{"compound": "Zr5Si3", "space_group": "Fmmm", "system": "W_Zr (14-fold site), 1 in 20", "method": "PBEsol", "density of states within about 0.4 eV of the Fermi level [states/eV per atom]": 0.870}